Simulation summary

With MACE-MPA-0 (machine-learned potential), we obtain for Ti2Cr2C3N (R-3m) a G_Hill of 114.3 GPa, a Young's modulus E in the Hill approximation of 300.2 GPa, a c11 of 454.6 GPa, a c12 of 168.6 GPa, a c13 of 177.5 GPa and a c33 of 461.2 GPa.

With EAM (force field), we obtain for CoNiCu3 (Cm) a G_Hill of 59.86 GPa, a Young's modulus E in the Hill approximation of 156.7 GPa, a frequency of the highest optical mode at Γ in the computed cell of 289.3 cm-1, a ΔE vs. I4mm order of 0.024 meV/atom, a ν_VRH of 0.308 and a speed of sound (longitudinal, polycrystalline) of 4.931 km s⁻¹.

With SevenNet-0 (machine-learned potential), we obtain for Pb3Cd2Se5 (R-3m) a G_Hill of 19.02 GPa, a Young's modulus E in the Hill approximation of 50.70 GPa, a c11 of 69.95 GPa, a c12 of 39.51 GPa, a c13 of 39.68 GPa and a c33 of 76.69 GPa.

Calculations on Rb2PdNiH6 (P-3m1) with DFT-PBEsol yield a G_Hill of 13.90 GPa, a Young's modulus E in the Hill approximation of 35.76 GPa, a c11 of 37.40 GPa, a c12 of 14.13 GPa, a c13 of 5.35 GPa and a c33 of 165.4 GPa.

With PET-OMAD-S (machine-learned potential), we obtain for Ca2Li5Al2 (P4/mmm) a G_Hill of 9.94 GPa, a Young's modulus E in the Hill approximation of 26.05 GPa, a c11 of 57.53 GPa, a c12 of -2.42 GPa, a c13 of 16.63 GPa and a c33 of 31.04 GPa.

With PET-MAD-S 1.6 (machine-learned potential), we obtain for Ga2B3N5 (Cm) a G_Hill of 203.9 GPa, a Young's modulus E in the Hill approximation of 495.1 GPa, a ν_VRH of 0.214, a Vickers hardness (empirical model) of 30.78 GPa, a speed of sound (longitudinal, polycrystalline) of 10.44 km s⁻¹ and a S-wave velocity of the polycrystalline material of 6.298 km s⁻¹.

With PET-MAD-S 1.6 (machine-learned potential), we obtain for RbK2Cu3Sb2 (R-3m) (on the lattice of RbK2Cu3As2) a G_Hill of 15.54 GPa, a Young's modulus E in the Hill approximation of 41.31 GPa, a c11 of 54.45 GPa, a c12 of 33.49 GPa, a c13 of 28.88 GPa and a c33 of 72.15 GPa.

With MACE-MPA-0 (machine-learned potential), we obtain for W2NiPt (I4/mmm) a G_Hill of 114.7 GPa, a Young's modulus E in the Hill approximation of 306.4 GPa, a frequency of the highest optical mode at Γ in the computed cell of 199.2 cm-1, a ΔE vs. Pmmm order of 5.872 meV/atom, a ν_VRH of 0.336 and a speed of sound (longitudinal, polycrystalline) of 5.118 km s⁻¹.